ωB97X-D3(BJ) run on exit-channel complex of the gas-phase Si(CH3)3(OCH3) + HOSiH2OSiH2OH → Si(CH3)3(OSiH2OSiH2OH) + CH3OH reaction, singlet; path: proton relay through the neighboring OH; second reactant: a molecular model of a pair of neighbouring silanols; surface modeled: silica finished: Si–O separation for the bond that undergoes scission in the reaction = 3.81 Å, Mayer bond order of the Si–O bond broken in the reaction = 0.00, H-O distance (shorter bond that the reaction breaks) = 2.90 Å, H-O Mayer bond order (shorter bond that the reaction breaks) = 0.00, H-O distance (longer bond that the reaction breaks) = 3.11 Å, H-O Mayer bond order (longer bond that the reaction breaks) = 0.00
LAK on r2SCAN geometries run on amorphous In-Ga-Zn oxide (In:Ga:Zn = 1:2:1), O atom (bonded to 3 Ga; 3.74 Å from the defect) at interstitial H (charge -1; as H on metal; nearest metals Ga at 1.6 Å, Zn at 2.1 Å, Ga at 2.7 Å, Ga at 3.1 Å and Ga at 3.2 Å) (remark: such values missed their lab check; a learned potential made the glass; usually not the lowest form at this charge; includes a lasting rearrangement of the glass) finished: C_Q(¹⁷O) = 5.36 MHz
PBE0-D3(BJ)/SMD//B3LYP-D4 run on aqueous cleavage of the Ti-N bond of Ti(NH2)3-NHTi(NH2)3 (a cluster model of a nitrogen-rich nitride of Ti) by HF2⁻, 1 M etchant, 3 more waters treated explicitly, bond from the metal to the incoming group forms first (remark: this method missed its lab check; the metal has fewer neighbors than in many solids, so may react far more easily than its film; the metal may hold too few waters; ωB97M-V's barriers on metals are below measured ones; forms with a further bridge, which can be much lower, were left out) finished: ΔG‡ at 25 °C (maximum rise in G from the reactants or any prior on- or off-path minimum) = 43.7 kJ/mol, log10(k_Eyring/s⁻¹) per bond at 25 °C with 1 mol/L etchant = 5.1
HSE06-D3(BJ)//r2SCAN+rVV10 run on clean 2×1-reconstructed Si(001) with two top layers of Ge, neutral Sn atom on Si's site, 2.36 nm² supercell (remark: r2SCAN+rVV10 missed its lab check) finished: layer-9-to-layer-3 segregation energy, inter-row position, negative values favour segregation = -0.27 eV, energy of the atom in the fourth layer between the dimer rows relative to the ninth layer = -0.16 eV, E(layer 4, under a dimer row) − E(layer 9) = 0.06 eV, E_seg(9→6), negative = favourable = -0.03 eV
r²SCAN run on underdense amorphous InGaZnO4 of density 5.53 g/cm³, H atom (of a hydroxyl; nearest O at 0.989 and 1.64 Å; its O has Zn at 1.87 Å (which has 4 O), Zn at 1.93 Å (4 O)) at interstitial H (charge +1; as a hydroxyl; nearest metals Zn at 2.4 Å, Zn at 2.5 Å, Zn at 2.7 Å, In at 3.1 Å and Ga at 3.4 Å) (remark: such values missed their lab check, which had only other elements; a learned potential made the glass; includes a lasting rearrangement of the glass) finished: ²H quadrupole coupling constant C_Q = 0.214 MHz, EFG asymmetry parameter η = 0.08
RPBE-D3//r2SCAN+rVV10 run on Sn(NMe2)4 adsorbed on Si(100)-(2×1), with one H on each dimer atom, coverage 0.85 per nm², reacted: split into SnC6H18N3 (on Si) and C2H6N (on Si), 1 Sn-N bond opened (remark: not checked against measurements; other products may be lower) finished: ΔE_ads, reactive, from the gas phase (exothermic < 0) = -1.06 eV
PBE0-D3(BJ)//ωB97X-D3(BJ) run on gas-phase dissociative electron attachment e⁻ + InMe2Ph → InMePh + CH3⁻ (remark: not checked against measurements) finished: reaction threshold energy from thermochemistry at 0 K = 2.71 eV
HSE06 on r2SCAN+rVV10 geometries run on monoclinic (P21/c) Hf0.5Zr0.5O2 with Sc on 6.25% of the cation sites and compensating vacancies on 1.56% of the O sites, clamped to the polar phase's (001) plane at +1% biaxial strain, in its own lowest orientation, one quasi-random Hf15Zr15Sc2O63 cell (remark: not checked against measurements) finished: shift of the highest occupied level from its position in the polar Pca2_1 film, using anion alignment = -0.06 eV, conduction-band offset relative to the polar Pca21 film (anion-aligned) = 0.01 eV
LAK on r2SCAN geometries run on amorphous In-Ga-Zn oxide (In:Ga:Zn = 3:1:2), In atom (bonded to 6 O at 2.04 to 2.60 Å), defect-free, quenched sample 3 (remark: such values missed their lab check, which had only other elements; a learned potential made the glass) finished: QCC C_Q for In-115 = 232 MHz
RPBE run on cobalt metal (Fm-3m), Mo at a substitutional site (remark: this method missed its lab check) finished: V_rel = 4.4 Å^3, strain derivative of the formation energy under tensile biaxial strain in the (111) plane = -76 meV/%, dE_f/dε (uniaxial stress ∥ [100], tensile ε > 0) = -14 meV/%
a collision-limit estimate on r2SCAN-D4//PBE0-D3(BJ) run on gas-phase reaction Sc(iPr)3 → Sc(iPr)2 + iPr (remark: not checked against measurements) finished: log₁₀ of the upper-bound high-pressure-limit rate coefficient in s⁻¹ at 200 °C = -6.9, log₁₀ of the upper-bound high-pressure-limit rate coefficient in s⁻¹ at 300 °C = -2.2, log₁₀ of the upper-bound high-pressure-limit rate coefficient in s⁻¹ at 400 °C = 1.0
r²SCAN run on near-interface C dangling bond (three C–Si back bonds) in model 3 of polar-face 4H-SiC/SiO2 after H addition, distance from interface 2 0.9 Å, within 4H-SiC, (000-1) C-face in contact with SiO2 (remark: one site in one model; a lower structure may be missing; the same calculation in HSE06 missed its lab check) finished: Eb(H) at constant q = 0 (vs. free H atom, Eb > 0 means bound) = 4.32 eV, E_bind relative to an isolated H atom (Fermi energy at the 4H-SiC VBM, positive for exothermic binding) = 4.32 eV, H binding energy relative to the gas-phase atom (positive when bound, EF midway between the VBM and CBM of 4H-SiC) = 4.32 eV, E_bind(H) (isolated-atom reference, exothermic positive, EF = E_CBM of 4H-SiC) = 3.12 eV
rev-vdW-DF2//r2SCAN+rVV10 run on H-precovered 4H-SiC(0001) surface with bilayer steps, bare only where the reaction needs open sites, reaction C2H2(g) → C2H2* (addition to dangling bonds; one C atom bonds to each site) at an atom of a step's edge and the lower terrace's nearest (bare C and bare Si), 2.62 nm² supercell (remark: not checked against measurements) finished: reaction energy from separated reactants to product = -4.84 eV
PBE0-D4//rev-vdW-DF2 run on solid Zr2(NMe2)8, molecular crystal, space group C2/c, Z = 2 in the primitive cell, hypothetical structure based on the Hf analogue (remark: the same calculation in rev-vdW-DF2 missed its lab check on differences between like compounds; melting and decomposition are ignored; this method overstates metal-organics' vapor pressures, on average over tenfold; a very soft mode may overstate the entropy and pressure) finished: log10 vapour pressure (Pa) at -25 °C = 4.7, log10 vapour pressure (Pa) at 25 °C = 7.3, log10 vapour pressure (Pa) at 75 °C = 9.2, sublimation temperature T_sub at a vapour pressure of 1 mmHg = 213 K
GGA-PBEsol run on polar Pca2₁ Hf0.5Zr0.5O2 containing Y on 6.25% of cation sites together with compensating O-site vacancies on 1.56% of O sites, stress-free, single Hf15Zr15Y2O63 special quasirandom structure, collective polarization reversal through the Pbcm intermediate with oxygen crossing the cation planes (remark: not checked against measurements) finished: ferroelectric switching barrier = 148.8 meV per formula unit, reaction energy of polarization switching, E_final − E_initial, without dopant rearrangement = 3.3 meV per formula unit, ferroelectric polarization Ps along c, half of the total reversal 2P_s = 66.4 μC cm⁻²
r2SCAN+rVV10 run on a 2-atom Ta cluster on Ir(111), lowest form found, unreacted with the surface (remark: this method missed its lab check) finished: energy gain per atom on clustering of isolated adatoms (positive if clustering is favorable) = -0.27 eV, binding energy of one atom to the rest of the adsorbed cluster, relative to an isolated adatom (positive if bound) = -0.55 eV, formation energy per atom with respect to bulk metal = 0.24 eV, binding energy per atom relative to free atoms (positive = bound) = 8.06 eV
LDA on r2SCAN+rVV10 geometries run on a free-standing (001) film of 6 cation layers cut from β (C2/m) Ga2O3, indexed on a 12.2 × 3.0 × 5.8 Å cell, 2×1 cell, with 2 H2O taken up on each face per 37 Å² cell (remark: the same calculation in r2SCAN+rVV10 missed its lab check) finished: surface formation energy (mean of both faces, relative to the crystal and free H2O at 0 K) = -0.39 J/m^2, integral adsorption energy per H2O, starting from the uncovered film (negative for exothermic uptake) = -2.430 eV
HSE06 on r2SCAN+rVV10 geometries run on 5-layer stack of MoS2 in AbA CaC BcB CbC BcB stacking, site letters run upward through the stack, cations lowercase and anions uppercase (remark: not checked against measurements) finished: theoretical bandgap = 1.51 eV
a collision-limit estimate on r2SCAN-D4//PBE0-D3(BJ) run on gas-phase reaction AlMe2(SMe) → AlMe2 + SMe (remark: not checked against measurements) finished: log₁₀ of the upper-bound high-pressure-limit rate coefficient in s⁻¹ at 200 °C = -22.9, log₁₀ of the upper-bound high-pressure-limit rate coefficient in s⁻¹ at 300 °C = -15.8, log₁₀ of the upper-bound high-pressure-limit rate coefficient in s⁻¹ at 400 °C = -10.9
r²SCAN run on wurtzite Ga0.75Sc0.25N containing 25 at.% aluminum relative to total cations, σ = 0, monodomain, single SQS configuration, Ga24Sc12Al12N48 (remark: not checked against measurements) finished: piezoelectric tensor component e33 = 1.67 C/m2, piezoelectric tensor component e31 = -0.55 C/m2, piezoelectric tensor component e15 = -0.25 C/m2, e31,eff of a substrate-clamped thin film = -1.30 C/m2
CCSD(T)//ωB97X-D3(BJ) run on the gas-phase ion-pair formation e⁻ + ZrCpMe → ZrMe⁺ + Cp⁻ + e⁻ (remark: not checked against measurements) finished: reaction threshold energy from thermochemistry at 0 K = 9.08 eV
binary-encounter-Bethe (BEB) theory on Hartree-Fock orbitals with an ωB97M-V threshold run on gaseous CH3CF2CH3, name: 2,2-difluoropropane (remark: not checked against measurements) finished: electron-impact total ionization cross section (TICS) at 100 eV = 8.71 Å², electron-impact total ionization cross section (TICS) at 200 eV = 7.52 Å², electron-impact total ionization cross section (TICS) at 500 eV = 4.72 Å², electron-impact total ionization cross section (TICS) at 1000 eV = 2.94 Å²
HSE06 run on rutile titanium(IV) oxide (P42/mnm), O monovacancy, charge +1, spin 1/2, about Cs symmetry, nucleus: O with 3 Ti at 1.87 to 2.05 Å, 2.05 Å from the atom with the most spin (remark: the defect's images may have set the spin's place; its structure isn't quite that of the measured centre) finished: ¹⁷O principal hyperfine coupling constant (smallest in magnitude) = 1.46 MHz, ¹⁷O principal hyperfine coupling constant (middle by magnitude) = 6.61 MHz, oxygen-17 hyperfine interaction tensor eigenvalue farthest from zero = 7.64 MHz, core spin-polarisation contribution to A_iso(¹⁷O) = -1.20 MHz
B2GP-PLYP-D3(BJ)//ωB97X-D3(BJ) run on dipolar dissociation (DD) channel e⁻ + SnCl2I2 → Cl⁻ + [SnClI2]⁺ + e⁻ (gas phase) (remark: not checked against measurements) finished: reaction threshold energy from thermochemistry at 0 K = 7.79 eV
transition-state theory on HSE06-D3(BJ)//r2SCAN+rVV10 run on amorphous SiO2 surface bearing 4.1 OH groups per nm², bis(ethylcyclopentadienyl)ruthenium adsorbed on a full inhibitor layer of acetic acid (bound by AcOH + OH* → C2H3O2* + H2O; 3.4 per nm²), less one molecule per cell,, surface cell area 1.45 nm² (remark: not checked against measurements; one patch of a glass that a learned potential made; the slab has a lower form; with estimated vibrations) finished: molecular desorption activation energy from the local Arrhenius slope at 250 °C = 0.73 eV, base-10 logarithm of the rate constant for desorption of the intact molecule in s⁻¹ at 150 °C = 9.5, base-10 logarithm of the rate constant for desorption of the intact molecule in s⁻¹ at 250 °C = 11.2, base-10 logarithm of the rate constant for desorption of the intact molecule in s⁻¹ at 350 °C = 12.3
r²SCAN run on a-InGaZnO (In:Ga:Zn = 3:2:1), 12 O atoms (those within 4 Å of the defect) at an O vacancy (charge 0; the missing O was bonded to 3 In and 1 Ga; nearest metals In at 1.4 Å, Ga at 2.1 Å, In at 2.3 Å, In at 2.6 Å and Zn at 3.3 Å) (remark: not checked against measurements; a learned potential made the glass; it may ionize in a larger cell) finished: mean initial-state chemical shift in O 1s binding energy with respect to the same sites in the defect-free host = 0.11 eV
r2SCAN+rVV10 run on hydroxylated alpha-Al2O3 (0001) surface with 15.3 bridging OH groups per square nanometre, reaction O-H* + SiH2I2 → O-SiH2I* + HI (first ligand exchange), 1.37 nm² supercell (remark: this method missed its lab check on barriers; the saddle covers only part of the step) finished: ΔE‡ (from an intermediate) = 0.24 eV, saddle-point energy relative to the separated reactants = -0.39 eV, overall reaction barrier, maximum energy rise from any state to a subsequent state, including product desorption = 0.76 eV
LAK on r2SCAN geometries run on amorphous Ga-Zn mixed oxide with a molar Ga-to-Zn ratio of 1:1, Zn atom (bonded to 4 O at 1.92 to 2.25 Å), undefected host, quenched structure no. 2 (remark: such values missed their lab check; a learned potential made the glass) finished: ⁶⁷Zn quadrupolar coupling constant C_Q = 30.2 MHz
r2SCAN on r2SCAN+rVV10 geometries run on free-standing HfO2 slab (parent phase: polar orthorhombic Pca21, orientation: (001), cation layers: 3), polar axis [001], positive face: F⁻ added, negative face: O → F, 1 each per 26 Å² (remark: not checked against measurements) finished: surface formation energy (mean of both faces, relative to the crystal and free HF and H2O at 0 K) = 1.14 J/m^2, energy measured from bulk monoclinic (P21/c) and reservoirs of free HF and H2O at 0 K = 682.2 meV per cation, ΔE_bulk of the parent phase relative to the m-phase (P21/c) = 61.7 meV per cation, total-energy change from the pristine slab per charge pair introduced at the surfaces, with HF as reactant and H2O as product (negative = exothermic) = -4.249 eV, E_vac(P+ face) − E_vac(P− face) = -1.37 eV
ωB97M-V//ωB97X-D3(BJ) run on gaseous MoH2Cl2⁻, quartet, anion of: dichlorodihydridomolybdenum (remark: the doublet is spin-contaminated, so the true gap may differ much) finished: electronic energy of the doublet relative to the quartet = 0.54 eV
r2SCAN with semicore states run on a-InGaZnO (In:Ga:Zn = 3:1:1), In atom (bonded to 5 O at 2.06 to 2.27 Å), undefected host, quenched structure no. 3 (remark: such values missed their lab check, which had only other elements; a learned potential made the glass; the sign means little, as η is near 1) finished: QCC C_Q for In-115 = 274 MHz
B2GP-PLYP-D3(BJ)//ωB97X-D3(BJ) run on the gas-phase dissociative electron attachment e⁻ + Si(nPr)(OMe) → Si(nPr)⁻ + OCH3 (remark: not checked against measurements) finished: reaction threshold energy from thermochemistry at 0 K = 3.86 eV